Crystal, Symmetry, System, Theory, Remark, Result
rhombohedral Cd₇S₂Te₅, No. 160, "neutral cadmium vacancy defect (Vac_Cd) (site 3 of 7), 42-atom simulation cell", HISS, "doubtful: the moment doesn't fit the electron count, so bands are partly filled on this k-mesh", computed largest energy gap near the Fermi level 0.811 eV; computed E_gap (HOMO-LUMO) 0.000 eV; net μ_spin per cell 0.703 Bohr magnetons; maximum local spin moment 0.134 Bohr magnetons
monoclinic Zr₂SnWS₆Se₂, No. 8, -, TASK, -, computed bandgap energy 0.0 eV
tetragonal intermetallic MoCuAl₄, No. 123, -, EAM (force field), doubtful: it relaxed to a cell whose proportions differ from the given one's by over 8%, single-crystal elastic constant C11 57.92 GPa; single-crystal elastic constant C12 113.0 GPa; single-crystal elastic constant C13 70.82 GPa; single-crystal elastic constant C33 82.75 GPa; single-crystal elastic constant C44 10.96 GPa
orthorhombic intermetallic HfZr₂Ti₃Sn₃, No. 38, -, HSE06, -, computed bandgap energy 0.0 eV